SevenNet-l3i5 (machine-learned potential) gives As8Ge3Sn3 (#146) an isotropic shear modulus μ (Hill approximation) of 6.26 GPa, a polycrystalline Young's modulus (Hill) of 17.40 GPa, a stiffness matrix element C11 of 38.44 GPa, a stiffness matrix element C12 of 19.24 GPa, a stiffness matrix element C13 of 18.81 GPa and a stiffness matrix element C33 of 45.18 GPa.

PET-OMat-S (machine-learned potential) predicts that CoFe2Ir3Pt2 (#25) has an isotropic shear modulus μ (Hill approximation) of 125.1 GPa and a polycrystalline Young's modulus (Hill) of 253.6 GPa.

r²SCAN gives AlHSiSr (#156) (lattice parameters set to SrAlGeH values) an isotropic shear modulus μ (Hill approximation) of 43.21 GPa, a polycrystalline Young's modulus (Hill) of 101.9 GPa, a stiffness matrix element C11 of 144.0 GPa, a stiffness matrix element C12 of 36.10 GPa and a stiffness matrix element C13 of 20.15 GPa.

GFN1-xTB (tight binding) gives As3Ga2In (#156) an isotropic shear modulus μ (Hill approximation) of 23.46 GPa, a polycrystalline Young's modulus (Hill) of 62.18 GPa, a stiffness matrix element C11 of 92.30 GPa, a stiffness matrix element C12 of 42.07 GPa, a stiffness matrix element C13 of 39.37 GPa and a stiffness matrix element C33 of 107.3 GPa.